## low quartz (SiO2), lithium interstitial next to a tin substitutional on silicon, charge 0, spin 1/2, about C1 symmetry
r2SCAN on HSE06 geometries results
net unpaired spin on all lithium atoms combined: 0.00 electrons
net unpaired spin on all oxygen atoms combined: 0.53 electrons
net unpaired spin on all silicon atoms combined: 0.01 electrons
net unpaired spin on all tin atoms combined: 0.46 electrons

## MgO, lithium substitutional on magnesium, charge 0, spin 1/2, about C4v symmetry
PBEsol on HSE06 geometries results
remark: HSE06, which gave the structure, may spread the hole too far
net unpaired spin on all lithium atoms combined: 0.00 electrons
net unpaired spin on all magnesium atoms combined: -0.02 electrons
net unpaired spin on all oxygen atoms combined: 1.02 electrons